First-principles data

## titanium manganese sulfide TiMn2S6, neutral vacant manganese site (Va_Mn) in a sheet, 27-atom host supercell
LDA results
net spin magnetic moment per cell: 14.98 Bohr magnetons
maximum site-projected spin moment: 3.336 Bohr magnetons

## intermetallic Ti3Sn in Pm-3m, scandium-for-titanium substitution (Sc_Ti), 1/24 substitution
r2SCAN+rVV10 results
energy of substitution: 0.01 eV

## calcium diselenite in C2/c, neutral copper interstitial defect (Cu_i), 32-atom host supercell
HSE06 results
calculated widest gap in the density of states around E_F: 2.296 eV
calculated highest occupied to lowest unoccupied eigenvalue gap: 2.296 eV
net spin magnetic moment per cell: 1 Bohr magnetons

## nickel niobium germanide NiNbGe2 in P4/nmm, (100) face, 11.0 Å thick layer
PBEsol results
workfunction: 4.56 eV

## barium copper chromium arsenide BaCuCrAs2 in I-4m2
PBEsol results
formation energy per atom: -0.53 eV/atom

## wurtz-stannite CdAg2SiS4, gallium-for-silicon substitution (Ga_Si), 1/4 substitution
PBEsol+D3 results
remark: doubtful: it includes the strain energy of another functional's geometry
energy of substitution: 0.77 eV

## Nb2GaC in R-3m
r2SCAN results
formation energy per atom: -0.55 eV/atom

## ReMoS3Te in Pm, 2D form, layer count 5
r2SCAN+D3(BJ) results
average nearest-neighbor distance: 2.442 Å
geometric thickness (center to center of the outermost atoms): 29.60 Å
average spacing between neighboring layers: 6.503 Å